Computed values

Compound  Symmetry  System  Theory  Result
hP12-WB2  -  tantalum at the tungsten position, 25% Ta  PBEsol  D(E) averaged from about 0.4 eV below to about 0.4 eV above E_F 0.262 states/eV per atom
CdGeN2(11-20) surface  R3m  6.7 Å film  SevenNet-l3i5 (machine-learned potential)  surface energy 0.57 J m⁻²